Simulation summary

Calculations on MgZn2Se3 in Cc with AMSET without the carriers' screening of phonons (r2SCAN's bands fitted to HSE06's, with spin-orbit coupling) yield an AMSET-calculated electron mobility μ_e at 900 K of 61 cm2/V·s, an AMSET power factor at 900 K and optimal electron doping of 4.5 μW/(cm K²), a S (AMSET, n_e = 10¹⁹ cm⁻³, T = 900 K) of -217 μV/K, a maximum figure of merit zT under electron doping at 900 K using an assumed lattice thermal conductivity of 0.32, an AMSET electron mobility along the second-best axis at 900 K of 60 cm2/V·s and an intrinsic electron–polar-phonon scattering rate at 900 K of 149.0 per ps.